r²SCAN+rVV10 predicts that an adatom of Cl on free-standing monolayer MoS2 (2H) under 4% biaxial tension (remark: not checked against measurements) has a binding energy of the free neutral atom to the sheet (positive if bound) of 0.88 eV.